| compound | space group | case | theory | remark | result |
|---|---|---|---|---|---|
| tungsten mercury thallium fluoride (WHg2TlF6) | Immm | O atom occupying a F lattice site (site 1 of 2), substitution level 1/18 | TM | - | density of states within about 0.4 eV of the Fermi level 0.641 states/eV per atom |
| Fe5GaAl4 | P4/mmm | - | HSE06 | doubtful: it includes the strain energy of another functional's geometry | formation energy 0.1 eV/atom |